DFT results

Formula, Space group, Case, Theory, Remark, Result
α-Al2O3, "R-3c, no. 167", "carbon-gallium pair (CO–GaAl), charge 0, spin 1, about C1 symmetry, nucleus: Al with 5 O at 1.83 to 2.06 Å and 1 C at 2.08 Å, 2.08 Å from the atom with the most spin", PBEsol on HSE06 geometries, -, ²⁷Al CQ -4.58 MHz; ∫(ρ↑ − ρ↓) dV over the atom's Voronoi cell 0.058 electrons
a Ge dangling bond (backed by three Ge) with added Cl near the interface of SiO2 on Ge(001), -, 1.0 Å into the Ge from interface 2, r2SCAN, "one site in one model; the site was built around H, so may be tight; a lower structure may be missing; not checked against measurements", "defect passivation energy with chemical potentials set by Cl2 molecules (Fermi energy at Ge midgap, negative if exothermic) -1.53 eV; reaction energy ΔE of defect + HCl → passivated defect + 1/2 H2 (Fermi level at Ge midgap, negative when exothermic) -0.56 eV"
the reaction CH3CCH* → CH3CC* + H* on Si/Ti-terminated Ti5Si3(0001), -, -, harmonic transition-state theory on RPBE//rev-vdW-DF2, the program warned about an electronic state, "log10(kf/s⁻¹) at 200 °C 3.6; log10(kf/s⁻¹) at 300 °C 5.4; log10(kf/s⁻¹) at 400 °C 6.7; log10 of the site-normalized backward rate constant in s⁻¹ at unit coverages, 300 °C -0.8; log10 of the reaction probability per gas-surface collision at 300 °C 0.0"
hafnon (HfSiO4), -, "vanadium-on-hafnium substitution, spin state with total moment 1 μB for defect charge 0 and 2 μB for defect charge -1", HSE06, such values missed their lab check, "ΔE_rel at q = 0, initial geometry q = -1 1.12 eV; electron–phonon coupling strength (Huang–Rhys factor) in charge state 0, from the geometry of charge state -1 24; ħΩ (charge 0, 0/-1 configuration coordinate) 39 meV; ΔE_rel at q = -1, initial geometry q = 0 1.33 eV; electron–phonon coupling strength (Huang–Rhys factor) in charge state -1, from the geometry of charge state 0 33; ħΩ (charge -1, 0/-1 configuration coordinate) 35 meV"
ligand-exchange pathway from TaCl5 + In(CH3)3 to Ta(CH3)Cl4 + In(CH3)2Cl in the gas phase, -, -, ωB97X-D3(BJ), -, entropy change of the reaction at 298 K and 1 bar 4.8 J/(mol K); ΣZPE(products) − ΣZPE(reactants) 2.8 kJ/mol
a single Pt adatom on monolayer 1T-SnS2, -, -, rev-vdW-DF2, the same calculation in r2SCAN+rVV10 missed its lab check on barriers, hopping diffusion barrier E_hop along the lowest-barrier direction 1.677 eV
a-InGaZnO (In:Ga:Zn = 3:2:1), -, "O atom (neighbours Ga at 1.85 Å (which has 3 O), Zn at 2.00 Å (4 O), Zn at 2.03 Å (4 O), In at 2.34 Å (6 O); 2.34 Å from the defect) at an O vacancy with one H 3.3 Å away (charge 0; as H on metal; the missing O was bonded to 1 Ga and 3 Zn; the metals nearest to the vacant site are Ga at 1.7 Å, In at 1.9 Å, Zn at 2.2 Å, Ga at 3.3 Å and In at 3.8 Å)", HSE06 on r²SCAN geometries, not checked against measurements; a learned potential made the glass; this form is never the stable one in HSE06, isotropic hyperfine interaction constant of the ¹⁷O nucleus -48.5 MHz; ¹⁷O HFC tensor principal value of least magnitude -32.1 MHz; oxygen-17 principal hyperfine parameter A of intermediate magnitude -32.2 MHz; ¹⁷O HFC tensor principal value of greatest magnitude -81.3 MHz
aqueous-phase complexation reaction Pt(OH)4(H2O)2 + C2H5NO2 ⇌ Pt(C2H4NO2)(OH)3(H2O) + 2 H2O, -, "ligand, in any protonation state: glycinate", r²SCAN-D4/SMD//B3LYP-D4 with no outer waters, "not checked against measurements, and ωB97M-V/SMD's mean absolute error on binding constants is 9.3 log units", log K at 25 °C 16.2
process HF + GeF2(OH)(SiH3) → GeF3(OH) + SiH4 in the aqueous phase, -, "1 mol dm⁻³ in pure water, undissociated forms, no explicit solvent", LC-ωPBE-D3(BJ)/SMD//B3LYP-D4, checked against only a few measurements; the continuum hydrates HF too weakly, Gibbs free energy of reaction at 25 °C -9.3 kJ/mol
amorphous oxide of In and Ga in the atomic ratio 1:5, -, "11 non-hydroxyl O atoms (those within 4 Å of the defect) at interstitial H (charge +1; as a hydroxyl; nearest metals Ga at 2.2 Å, Ga at 2.5 Å, In at 2.6 Å, Ga at 2.8 Å and Ga at 3.0 Å)", r2SCAN, "not checked against measurements; a learned potential made the glass; without the cell's charged background, about 0.2 eV higher per unit of positive charge", mean initial-state ΔEB(O 1s) relative to the same atoms with no defect 0.15 eV
gaseous Sc(iPr)Cl2, -, name: dichloro(isopropyl)scandium, ωB97X-D3(BJ), -, zero-point energy EZP 2.567 eV
"t-ZrO2 (101) slab in vacuum (P42/nmc, 6 cation layers)", -, "indexed to 3.6 Å × 3.6 Å × 5.2 Å, uncovered surfaces, 1 Ce for Zr per 45 Å² of cell area, dopants in the subsurface cation layer", r²SCAN on r²SCAN+rVV10 geometries, not checked against measurements, "incorporation energy per Ce dopant from fluorite-structure CeO2, with monoclinic ZrO2 as by-product 0.316 eV per Ce; Δ(E_vac,near − E_vac,far) on doping (faces near to and far from the dopants) 0.01 eV"